When CaPt₂Ge₂ in C2/m, #12 is calculated with r2SCAN meta-GGA, the number of electrons in occupied 5d states per Pt atom is 9.1, the occupied Pt 5d band center relative to the Fermi level is -3.84 eV, the number of electrons in occupied 4s states per Ge atom is 1.5, the occupied Ge 4s band center relative to the Fermi level is -9.01 eV, the number of electrons in occupied 4p states per Ge atom is 3.0 and the occupied Ge 4p band center relative to the Fermi level is -3.82 eV.

When CaPd₄In in F4̄3m, #216 is calculated with r2SCAN meta-GGA, the number of electrons in occupied 4d states per Pd atom is 9.4, the occupied Pd 4d band center relative to the Fermi level is -2.75 eV, the number of electrons in occupied 5s states per In atom is 1.4, the occupied In 5s band center relative to the Fermi level is -5.20 eV, the number of electrons in occupied 5p states per In atom is 2.0 and the occupied In 5p band center relative to the Fermi level is -3.19 eV.

We ran r2SCAN meta-GGA on Ti2MoP2 in P4/mbm and found that its number of electrons in occupied 3d states per Ti atom is 3.0, its occupied Ti 3d band center relative to the Fermi level is -2.68 eV, its number of electrons in occupied 4d states per Mo atom is 5.5, its occupied Mo 4d band center relative to the Fermi level is -2.79 eV, its number of electrons in occupied 3p states per P atom is 3.6 and its occupied P 3p band center relative to the Fermi level is -5.18 eV.

We ran r2SCAN meta-GGA on Sc12Fe6Sn in Im-3 and found that its number of electrons in occupied 5p states per Sn atom is 3.6 and its occupied Sn 5p band center relative to the Fermi level is -2.49 eV.

We ran r2SCAN meta-GGA on LaMgCuAu in F4̄3m, #216 and found that its number of electrons in occupied 5d states per Au atom is 9.6 and its occupied Au 5d band center relative to the Fermi level is -4.87 eV.

When C₁₅H₁₄AuCl₂NS₂ in C2/c, #15 is calculated with r2SCAN+rVV10, the number of electrons in occupied 2p states per C atom is 2.8, the carbon 2p band centre (filled states only, valence band top at zero) is -4.15 eV, the number of electrons in occupied 3p states per S atom is 4.1, the sulfur 3p band centre (filled states only, valence band top at zero) is -2.84 eV, the number of electrons in occupied 3p states per Cl atom is 5.5 and the chlorine 3p band centre (filled states only, valence band top at zero) is -1.63 eV.

When Heusler Ni₂VAl is calculated with r2SCAN meta-GGA, the number of electrons in occupied 3d states per Ni atom is 8.9, the occupied Ni 3d band center relative to the Fermi level is -2.44 eV, the number of electrons in occupied 3d states per V atom is 3.9, the occupied V 3d band center relative to the Fermi level is -2.42 eV, the number of electrons in occupied 3p states per Al atom is 2.7 and the occupied Al 3p band center relative to the Fermi level is -3.85 eV.

We ran r2SCAN+rVV10 on FrKTe₄ in P4/mmm, #123 and found that its number of electrons in occupied 3p states per K atom is 6.0, its occupied K 3p band center relative to the Fermi level is -14.45 eV, its number of electrons in occupied 5s states per Te atom is 1.9, its occupied Te 5s band center relative to the Fermi level is -11.02 eV, its number of electrons in occupied 5p states per Te atom is 4.4 and its occupied Te 5p band center relative to the Fermi level is -2.54 eV.

We ran r2SCAN meta-GGA on ScPd₈Ga₂ in C2/m, #12 and found that its number of electrons in occupied 3d states per Sc atom is 1.6, its occupied Sc 3d band center relative to the Fermi level is -2.79 eV, its number of electrons in occupied 4d states per Pd atom is 9.3, its occupied Pd 4d band center relative to the Fermi level is -2.88 eV, its number of electrons in occupied 4s states per Ga atom is 1.1 and its occupied Ga 4s band center relative to the Fermi level is -7.14 eV.

We ran r2SCAN meta-GGA on YScPd₂Ga₂ in P3̄m1, #164 and found that its number of electrons in occupied 4s states per Ga atom is 1.2, its occupied Ga 4s band center relative to the Fermi level is -6.54 eV, its number of electrons in occupied 4p states per Ga atom is 2.4 and its occupied Ga 4p band center relative to the Fermi level is -2.38 eV.

We ran r2SCAN meta-GGA on Ba₃Y₂TcO₉ in P3̄m1, #164 and found that its number of electrons in occupied 5p states per Ba atom is 5.9, its occupied Ba 5p band center relative to the Fermi level is -12.30 eV, its number of electrons in occupied 4d states per Y atom is 1.3, its occupied Y 4d band center relative to the Fermi level is -3.15 eV, its number of electrons in occupied 4d states per Tc atom is 4.3 and its occupied Tc 4d band center relative to the Fermi level is -5.59 eV.

When SmCoH₆ in R3̄m, #166 is calculated with r2SCAN meta-GGA, the number of electrons in occupied 5d states per Sm atom is 1.8, the samarium 5d band centre (filled states only, valence band top at zero) is -2.91 eV, the number of electrons in occupied 3d states per Co atom is 7.9, the cobalt 3d band centre (filled states only, valence band top at zero) is -0.91 eV, the number of electrons in occupied 1s states per H atom is 1.2 and the hydrogen 1s band centre (filled states only, valence band top at zero) is -3.17 eV.

We ran r2SCAN meta-GGA on NaTl₂Sc₃F₁₂ in R3̄m, #166 and found that its number of electrons in occupied 6s states per Tl atom is 1.9, its thallium 6s band centre (filled states only, valence band top at zero) is -1.41 eV, its number of electrons in occupied 6p states per Tl atom is 0.3, its thallium 6p band centre (filled states only, valence band top at zero) is -1.84 eV, its number of electrons in occupied 3d states per Sc atom is 1.0 and its scandium 3d band centre (filled states only, valence band top at zero) is -3.11 eV.

When Pd5Bi2 in C2/m is calculated with r2SCAN meta-GGA, the number of electrons in occupied 4d states per Pd atom is 9.4, the occupied Pd 4d band center relative to the Fermi level is -2.71 eV, the number of electrons in occupied 6s states per Bi atom is 1.7, the occupied Bi 6s band center relative to the Fermi level is -11.26 eV, the number of electrons in occupied 6p states per Bi atom is 3.1 and the occupied Bi 6p band center relative to the Fermi level is -4.02 eV.

We ran r2SCAN meta-GGA on CoRh2Ir in Pmmm and found that its number of electrons in occupied 3d states per Co atom is 7.6, its occupied Co 3d band center relative to the Fermi level is -2.71 eV, its number of electrons in occupied 4d states per Rh atom is 8.2, its occupied Rh 4d band center relative to the Fermi level is -3.23 eV, its number of electrons in occupied 5d states per Ir atom is 7.8 and its occupied Ir 5d band center relative to the Fermi level is -3.76 eV.

When La₃Pd in Cmcm, #63 is calculated with r2SCAN meta-GGA, the number of electrons in occupied 5d states per La atom is 2.2, the occupied La 5d band center relative to the Fermi level is -1.17 eV, the number of electrons in occupied 4f states per La atom is 0.1, the occupied La 4f band center relative to the Fermi level is -1.23 eV, the number of electrons in occupied 4d states per Pd atom is 9.2 and the occupied Pd 4d band center relative to the Fermi level is -3.45 eV.

When Cu₂NiSn₃S₈ in R3̄m, #166 is calculated with r2SCAN meta-GGA, the number of electrons in occupied 5p states per Sn atom is 2.0, the number of electrons in occupied 3p states per S atom is 4.7 and the sulfur 3p band centre (filled states only, valence band top at zero) is -3.38 eV.

When Ti4Mo3Pd in Pmmm is calculated with r2SCAN meta-GGA, the number of electrons in occupied 3d states per Ti atom is 2.8, the occupied Ti 3d band center relative to the Fermi level is -1.53 eV, the number of electrons in occupied 4d states per Mo atom is 5.5, the occupied Mo 4d band center relative to the Fermi level is -1.68 eV, the number of electrons in occupied 4d states per Pd atom is 9.2 and the occupied Pd 4d band center relative to the Fermi level is -3.96 eV.

When Fe₅Sn in Cmmm, #65 is calculated with r2SCAN meta-GGA, the number of electrons in occupied 3d states per Fe atom is 6.8, the occupied Fe 3d band center relative to the Fermi level is -2.55 eV, the number of electrons in occupied 5s states per Sn atom is 1.4, the occupied Sn 5s band center relative to the Fermi level is -8.86 eV, the number of electrons in occupied 5p states per Sn atom is 3.4 and the occupied Sn 5p band center relative to the Fermi level is -4.27 eV.

When TiTa₅Nb₆ in Immm, #71 is calculated with r2SCAN meta-GGA, the number of electrons in occupied 3d states per Ti atom is 2.7, the occupied Ti 3d band center relative to the Fermi level is -1.17 eV, the number of electrons in occupied 5d states per Ta atom is 4.0, the occupied Ta 5d band center relative to the Fermi level is -1.63 eV, the number of electrons in occupied 4d states per Nb atom is 4.3 and the occupied Nb 4d band center relative to the Fermi level is -1.68 eV.

We ran r2SCAN meta-GGA on LaNi₂Pt in R3̄m, #166 and found that its number of electrons in occupied 5d states per Pt atom is 9.0 and its occupied Pt 5d band center relative to the Fermi level is -3.62 eV.

When PdTeSe₄ in C2/m, #12 is calculated with r2SCAN+rVV10, the number of electrons in occupied 4d states per Pd atom is 9.0, the occupied Pd 4d band center relative to the Fermi level is -2.95 eV, the number of electrons in occupied 5s states per Te atom is 2.0, the occupied Te 5s band center relative to the Fermi level is -10.90 eV, the number of electrons in occupied 5p states per Te atom is 3.7 and the occupied Te 5p band center relative to the Fermi level is -3.17 eV.

When LaNi₂Sn in Pmma, #51 is calculated with r2SCAN meta-GGA, the number of electrons in occupied 5d states per La atom is 2.3, the occupied La 5d band center relative to the Fermi level is -2.51 eV, the number of electrons in occupied 4f states per La atom is 0.2, the occupied La 4f band center relative to the Fermi level is -1.66 eV, the number of electrons in occupied 3d states per Ni atom is 8.9 and the occupied Ni 3d band center relative to the Fermi level is -1.86 eV.

We ran r2SCAN meta-GGA on La2Pt15Au2 in R-3m and found that its number of electrons in occupied 5d states per La atom is 2.0, its occupied La 5d band center relative to the Fermi level is -3.36 eV, its number of electrons in occupied 4f states per La atom is 0.2, its occupied La 4f band center relative to the Fermi level is -2.19 eV, its number of electrons in occupied 5d states per Pt atom is 8.9 and its occupied Pt 5d band center relative to the Fermi level is -3.26 eV.